DFT results

formula & system & method & remark & ⁶⁷Zn Fermi contact parameter a [MHz] & axial component (A∥ − A_iso)/2 of the ⁶⁷Zn hyperfine tensor [MHz] \\
\hline
wurtzite ZnO & (Ga_{Zn} + Ag_{Zn}) complex, charge +1, spin 1/2, about C1 symmetry, nucleus: Zn with 4 O at 1.96 to 1.99 Å, 3.07 Å from the atom with the most spin & r2SCAN on HSE06 geometries & the isotropic part lacks core polarization & -6.75 & 1.14 \\